Calculated properties

GGA-PBEsol gives orthorhombic KCO₂H [Cmcm] (-1% biaxial strain in the (100) plane) a photon energy at which the absorption coefficient reaches 10 μm⁻¹ of 5.585 eV, a reflectance at 589 nm of 5.644 %, a 589 nm refractive index of 1.623, an imaginary part of the refractive index at 589 nm of 0.000, a 193 nm refractive index of 1.471 and an imaginary part of the refractive index at 193 nm of 0.684.
r²SCAN gives monoclinic VCdZnN₃ [Cm] (on the lattice of ZnCdTaN3) a photon energy at which the absorption coefficient reaches 10 μm⁻¹ of 2.122 eV, a reflectance at 589 nm of 33.97 %, a 589 nm refractive index of 3.740, an imaginary part of the refractive index at 589 nm of 0.434, a 193 nm refractive index of 1.626 and an imaginary part of the refractive index at 193 nm of 1.778.